crystal & space group & system & functional & remark & result \\
\hline
diamond cubic Si & Fd$\bar{3}$m & nitrogen interstitial, charge 0, Cs symmetry, local vibrational mode: the 3rd highest of 4, mostly of atoms other than the defect's N & r²SCAN & - & harmonic frequency 545 cm⁻¹; ω$_{harm}$ (64-site cell, 1 k-point) 542 cm⁻¹; wavenumber ν̃ in the harmonic approximation (Si-30 replacing one Si-28 atom 1.73 Å away from the defect's N) 536 cm⁻¹ \\
amorphous SiO2 with 4.1 OH per nm² & - & band of the bend of OH bonded to Si (the lower in wavenumber of 2 such; one mode per cell) at the reacting site after the step O-SiHCl2* + H2O → O-SiHCl(OH)* + HCl (earlier: SiHCl3 binds at O-H and loses Cl as HCl), 1.5 nm² cell & GGA-PBEsol & such values missed their lab check in r2SCAN+rVV10; one small patch, and a learned potential made the glass; the product may have lower forms & harmonic vibrational frequency 1130 cm⁻¹ \\
GaN(10-10), with one OH on each top Ga and one H on each top N & - & band of the Ga-O stretch of OH bonded to Ga (mixed with the antisymmetric Ga-N stretch of NH bonded to three Ga; skeletal bend at NH bonded to three Ga; 6 modes per cell), 1.0 nm² cell & r2SCAN+rVV10 & - & intensity-weighted average harmonic wavenumber 648 cm⁻¹; harmonic frequency with H replaced by D 626 cm⁻¹ \\
hydroxylated ($\bar{1}$11)-oriented monoclinic HfO$_{2}$ surface with 2.3 × 10¹⁴ terminal and 2.3 × 10¹⁴ bridging OH per cm² & - & band of the antisymmetric C-H stretch of CH3 bonded to C (2 modes per cell) at the reacting site after the step OH* + EtSH → SEt* + H2O, cell area 1.3 nm² & r2SCAN+rVV10 & such values missed their lab check in r2SCAN+rVV10; the product may have lower forms & intensity-weighted average harmonic wavenumber 3082 cm⁻¹; anharmonic frequency (Morse estimate) 2953 cm⁻¹; harmonic frequency with H replaced by D 2281 cm⁻¹ \\